Simulation summary

When a defect pair of interstitial O and substitutional O on the N site in β-Si3N4 (lowest formation energy configuration for each q) is calculated with HSE06 (remark: its two charges lie on unlike sites or axes; not checked against measurements), the (-1/-3) CTL above the VBM is 5.56 eV, the pressure coefficient of the (-1/-3) transition level relative to the valence band maximum is 10 meV/GPa and the pressure coefficient of EC − ε(-1/-3) is 4 meV/GPa.
When an O atom (bonded to 3 In and 1 Zn; 3.76 Å from the defect) at an O vacancy holding one H (charge -1; as H on metal; the missing O was bonded to 1 In, 1 Ga and 1 Zn; nearest metals Ga at 1.8 Å, Zn at 2.1 Å, In at 2.3 Å, Zn at 2.9 Å and Zn at 3.2 Å) in amorphous InGaZnO4 of low density (5.24 g/cm³) is calculated with HSE06 on r2SCAN geometries (remark: such values missed their lab check; a learned potential made the glass; it may ionize in a larger cell; metals trap two of the electrons, and in HSE06 such forms are almost never as stable as charge +1), the ¹⁷O quadrupolar coupling constant C_Q is 4.03 MHz.
We ran B3LYP-D4/C-PCM on the second intermediate in the aqueous cleavage of the Si-O bond of Si(OH)2F-OSiH3 (a cluster model of SiO2) by water (helped by NH4⁺) (3 further explicit waters, etchant at 1 mol/L, associative path; at this point: adduct) and found that its length of the Si–O bond to the leaving group is 1.682 Å.
We ran PW6B95-D3(BJ)//ωB97X-D3(BJ) on the reactant complex of the gas-phase protolysis PtCl2(CO)2 + HCOOH → Pt(HCOO)Cl(CO)2 + HCl (singlet) (remark: not checked against measurements) and found that its H − H(separated reactants) at 298 K is -33.4 kJ mol⁻¹.
When a substitutional Al dopant in Ge (using measured cell parameters, net charge -1) is calculated with r²SCAN, the mean Bader charge on 4 Ge atoms at 2.4 Å from the defect centre is -0.47 e and the mean Bader charge on 11 Ge atoms at 4.0 Å from the defect centre is 0.00 e.
We ran binary-encounter-Bethe (BEB) theory on Hartree-Fock orbitals with an ωB97M-V threshold on gaseous GeH(NMe2)2 (name: bis(dimethylamido)hydridogermanium) (remark: not checked against measurements) and found that its maximum total electron-impact ionization cross section is 19.2 Å² and its electron impact energy at maximum σ_ion is 73 eV.
When Ga–P bond cleavage in Ga(OH)2(H2O)-PH2 (a cluster model of GaP) by OH⁻ in aqueous solution (reactants plus 6 explicit H2O, etchant conc. 1 M, hydrolysis route) is calculated with ωB97M-V/SMD//B3LYP-D4 (remark: this method missed its lab check; the metal has fewer neighbors than in many solids, so may react far more easily than its film; the metal may hold too few waters; ωB97M-V's barriers on metals are below measured ones), the ΔG‡ at 25 °C (maximum rise in G from the reactants or any prior minimum) is 83.7 kJ mol⁻¹ and the base-10 logarithm of the per-bond Eyring rate in s⁻¹ at 25 °C and an etchant concentration of 1 mol L⁻¹ is -1.9.
We ran PBE0-D3(BJ)//ωB97X-D3(BJ) on the gas-phase ion-pair formation e⁻ + Al(OEt) → Al⁺ + OEt⁻ + e⁻ (remark: not checked against measurements) and found that its 0 K thermochemical limit for the reaction is 9.39 eV.
We ran HSE06 + Boltzmann transport with a constant mean free path on CuAl2-type RhZr2 (structure optimized with r2SCAN) (remark: not checked against measurements; the lattice has imaginary phonons at 295 K in one or more functionals) and found that its Δρ⊥/ρ0 (orbital, averaged over three axes, Bλ = 100 T·nm) is 1.8 %, its Δρ⊥/ρ0 (orbital, averaged over three axes, Bλ = 1000 T·nm) is 51 %, its longitudinal orbital MR (three-axis average, field × mean free path = 100 T nm) is 0.85 % and its longitudinal orbital MR (three-axis average, field × mean free path = 1000 T nm) is 17 %.
When an F atom (bonded to Mo, and to Ru of the surface; F-Mo 1.98 Å, F-surface Ru 2.15 Å; one of 3 alike) of intact adsorbed MoF6 on uncovered (0001) face of ruthenium (at a coverage of 0.99/nm²) is calculated with r2SCAN on r2SCAN+rVV10 geometries (remark: at best metastable, as a reacted form is lower), the net Bader charge of the fluorine atom in the ground state is -0.61 e, the QTAIM charge of F in the presence of the core hole, including the hole's charge is -0.02 e and the Bader electrons gained by the adsorbate upon core-hole creation (overestimates the charge transfer) is 0.63.
When the etch step *Hf + *OH + HCl(g) → *Hf-Cl + H2O(g) (HCl turning OH into H2O) on hydroxylated monoclinic HfO2(-111) with 2.3 terminal OH, 2.3 bridging OH and 2.3 H2O per nm² (surface unit cell of 1.31 nm²) is calculated with r2SCAN+rVV10, the length of the newly formed Hf-Cl bond in the product is 2.58 Å.
When vanadium (V, which isn't a vacancy) on B's site in BN (space group F-43m) (in its lowest form at each charge) is calculated with r²SCAN (remark: not checked against measurements), the lowest principal value of the elastic dipole tensor for q = +1, EF = E_VBM (positive = expansive) is 23.8 eV, the intermediate principal value of the elastic dipole tensor (positive = expansive) for charge state +1, Fermi level at the VBM is 23.8 eV and the largest principal elastic dipole component, q = +1, Fermi level referenced to and set at the VBM (positive sign for lattice dilation) is 28.2 eV.
We ran r²SCAN on a defect pair of interstitial H and substitutional Si on the Ge site in rutile GeO2 (space group #136) (charge +1, atom: O with 1 H at 0.99 Å, 2 Ge at 2.02 Å and 1 Si at 2.04 Å, 1.0 Å from the defect) and found that its net Bader charge on O in the ground state is -1.35 e and its Δq_Bader(O) relative to the pristine bulk is -0.06 e.
When the transition state for the gas-phase protolysis reaction SiH2Cl2 + HN(CH3)2 → SiH2ClN(CH3)2 + HCl (on the singlet surface) is calculated with ωB97X-D3(BJ), the imag. freq. (abs. value) is 222 cm-1 and the net Hirshfeld charge on the first reactant moiety is -0.26 e.
When a C atom (in C2H3O; bonded to 3 H and C) of reacted acetic acid (split into C2H3O (on Ta) and OH (on Ta)) on bare cubic TaN(100), distorted (coverage 0.65 per nm²) is calculated with PBEsol ΔSCF on r2SCAN+rVV10 geometries (remark: not checked against measurements; the thin slab distorts; the surface is metastable, as it has a lower form; the slab is probably too thin, so it may be 0.4 eV off; other products may be lower), the C 1s core-electron binding energy shift (ΔCEBE) from C attached to 3 H and another C in an isolated AcOH molecule, with the adsorbate-free slab's work function added is -3.14 eV.
We ran r²SCAN on sulfur-doped InAs (F-43m) with a dopant concentration of 5.6×10²⁰ atoms/cm³ (3.12% of the arsenic replaced) (neutral dopant repeated periodically, cell clamped at the dopant-free r2SCAN+rVV10 lattice, SO coupling ignored) (remark: not checked against measurements) and found that its calculated undoped band-gap energy Eg0 is 0.128 eV.